First-principles data

DFT (PBEsol) gives Pd7Cd (Fm-3m) (under uniaxial strain of +1.2% in the [110] direction) a DOS near EF (about ±0.2 eV) of 1.446 states/eV per atom, an elastic strain energy of 0.945 meV atom⁻¹ and a σ_uniaxial (tensile > 0) of 1.588 GPa.